Ag₂CuY (Cmcm) by r²SCAN -> compression modulus 94 GPa
Ga₂ScY₂ (P4/mbm) by r²SCAN -> compression modulus 72 GPa
FeY₂Ge₄ (Amm2) by r²SCAN -> compression modulus 82 GPa
Al₅Sr₃ (P6₃/mmc) by r²SCAN -> compression modulus 43 GPa
La2RuCu (Amm2) by r²SCAN -> compression modulus 57 GPa
Cu8Zn3 (C2/m) by r²SCAN -> compression modulus 147 GPa
C₈H₁₁NO₇ (P1̄) by r2SCAN+rVV10 -> compression modulus 25 GPa
Y2Sc3Ni2 (C2/m) by r²SCAN -> compression modulus 59 GPa
inverse Heusler GaNiMn₂ (F4̄3m) by r²SCAN -> compression modulus 121 GPa
Ba2FeO3Br (P4/nmm) by r2SCAN+U+rVV10 -> compression modulus 59 GPa
MgBa₂ (I4/mmm) by r²SCAN -> compression modulus 12 GPa
UNiBa₂O₆ (Fm3̄m) by r2SCAN+U -> compression modulus 125 GPa
Nb₃CrBa₄O₁₂ (Im3̄m) by r2SCAN+U -> compression modulus 176 GPa
InLi₂ (Cmcm) by r²SCAN -> compression modulus 30 GPa
Lu₃Ge₄ (Cmcm) by r²SCAN -> compression modulus 86 GPa
Al₂Hf₃ (P4₂/mnm) by r²SCAN -> compression modulus 122 GPa